Co, film, in (001) orientation,, with a thickness of about 14 Å; GGA-PBE; magnetization M: 1.64 Bohr magnetons per atom